DFT results

## Ca5Pt2Au2 in Cmce
DFT (r2SCAN) results
average volume per atom: 25.1 Å³/atom

## Bi1 Cl6 La1 in C2/m, #12
r2SCAN+rVV10 results
average volume per atom: 31.0 Å³/atom

## ordered Zr0.5Ti0.5IrAs in Pm, #6
DFT (r2SCAN) results
E_f: -1.00 eV/atom

## C4 K2 N4 Pd1 in P21/c, #14
DFT (r2SCAN) results
mean Bader charge on potassium atoms: 0.89 e
mean Bader charge on palladium atoms: 0.66 e
mean Bader charge on carbon atoms: 0.86 e
mean Bader charge on nitrogen atoms: -1.47 e

## MnSe2 in R-3m
r2SCAN+rVV10 results
principal EFG component V_zz at the Mn site: 0.10 ×10²¹ V/m²
asymmetry parameter of the electric field gradient at Mn: 0.09
modulus of the manganese nuclear quadrupole coupling e²Qq/h: 0.832 MHz
frequency of the uppermost Mn NQR line: 0.249 MHz
principal EFG component V_zz at the Se site: -2.08 ×10²¹ V/m²
asymmetry parameter of the electric field gradient at Se: 0.02

## Ac1 Ga1 O6 W1 in P312, #149
r2SCAN shifted to the HSE06 gap results
long-wavelength index of refraction: 2.04
electronic contribution to the dielectric constant: 4.17
refractive index at 589 nm: 2.09
long-wavelength Δn: 0.027
refractive-index anisotropy at 589 nm: 0.030
Abbe number V_d: 27

## Ca1 Se5 Y4 in I4/m, #87
DFT (r2SCAN) results
average volume per atom: 24.1 Å³/atom

## Ti2Rh2SbAs in Pm, 121Sb Mössbauer spectrum
DFT (r2SCAN) results
average Mössbauer isomer shift (IS) referenced to InSb: 2.65 mm/s